Calculated properties

Crystal & Case & Functional & Remark & Number of broken back bonds in the cell \\
\hline
4H-SiC(0001), with one H on each top Si atom, after adsorbing 4.1 HCl per nm² & surface unit cell of 0.98 nm² & r²SCAN+rVV10 & a rebuilt layer, which a real surface needn't reach; on the hexagonally stacked one of this polytype's two terraces & 4 \\
initially unpassivated TiN(100) with bromine adsorbed to an areal density of 5.6 atoms/nm² & surface unit cell of 0.71 nm² & r²SCAN+rVV10 & - & 0.0 \\